HSE predicts that vanadium incorporated on the zirconium sublattice in monoclinic zirconium dioxide (P2₁/c) (spin state with total moment 1 μB for defect charge 0 and 2 μB for defect charge -1) (remark: the host also self-traps holes; such energies were too low in their lab check) has a classical (Franck-Condon) emission energy for radiative hole capture at charge -1 of 1.38 eV and an E_abs for hole photoemission to the valence band from q = 0 (vertical) of 3.97 eV.
DD-r²SCAN gives a vacancy–scandium defect pair (V_Si–Sc_Si) in 4H-silicon carbide (P6₃mc) (kk configuration on Si sites, total magnetic moment 1 μ_B for q = 0 and 2 μ_B for q = -1) (remark: the same atoms are lower as another defect; the spin is unsure; may be a broken-symmetry spin state; such values missed their lab check) an Eem^vert (e⁻ capture, initial q = 0) of 1.76 eV, a vertical optical transition energy for electron ionization at q = -1 of 2.69 eV, a classical (Franck-Condon) emission energy for radiative hole capture at charge -1 of 0.81 eV and an E_abs for hole photoemission to the valence band from q = 0 (vertical) of 1.74 eV.
r²SCAN predicts that a sodium–gold defect pair (Naᵢ–Au_Si) in silicon-I (spin state with total moment 1 μB for defect charge +1 and 0 μB for defect charge 0) (remark: the spin is unsure; such energies were too low in their lab check) has an Eem^vert (e⁻ capture, initial q = +1) of 0.52 eV and an E_abs for hole photoemission to the valence band from q = +1 (vertical) of 0.25 eV.
HISS gives F on O's site next to In on Hf's site in monoclinic HfO2 (P21/c) (on the O site with 3 Hf neighbours at a mean 2.08 Å, net spin 1 μB at charge -1 and 0 μB at charge -2) (remark: one charge is never the lowest (negative U); it has rearranged away from the named sites; the host also self-traps holes; such values missed their lab check) a classical (Franck-Condon) emission energy for radiative hole capture at charge -2 of 2.93 eV.
DD-r²SCAN predicts that Cu on Ti's site in anatase TiO2 (I41/amd) (net spin 5 μB at charge +2 and 4 μB at charge +1) (remark: the same atoms are lower as another defect; such values missed their lab check) has an Eem^vert (e⁻ capture, initial q = +2) of 2.00 eV.
HISS predicts that a lithium–carbon defect pair (Liᵢ–C_O) in quartz (silica) (P3₂21) (spin state with total moment 1 μB for defect charge 0 and 0 μB for defect charge -1) (remark: such values missed their lab check) has an Eem^vert (e⁻ capture, initial q = 0) of 2.54 eV, a vertical optical transition energy for electron ionization at q = -1 of 5.09 eV, a classical (Franck-Condon) emission energy for radiative hole capture at charge -1 of 3.88 eV and an E_abs for hole photoemission to the valence band from q = 0 (vertical) of 6.43 eV.
HISS predicts that interstitial phosphorus (Pᵢ) in cubic indium phosphide (F4̄3m) (spin state with total moment 0 μB for defect charge +3 and 1 μB for defect charge +2) (remark: one charge is never the lowest (negative U); such values missed their lab check) has an Eem^vert (e⁻ capture, initial q = +3) of 0.49 eV and an E_abs for hole photoemission to the valence band from q = +3 (vertical) of 1.24 eV.
r²SCAN predicts that C on O's site next to interstitial H in HfZrO4 (Pc) (on the O site with 2 Hf + 1 Zr neighbours at a mean 2.11 Å, net spin 1 μB at charge 0 and 0 μB at charge -1, in a metastable form at charge -1) (remark: one charge is never the lowest (negative U); the host also self-traps holes; such energies were too low in their lab check) has a classical (Franck-Condon) emission energy for radiative hole capture at charge -1 of 1.06 eV and an E_abs for hole photoemission to the valence band from q = 0 (vertical) of 3.15 eV.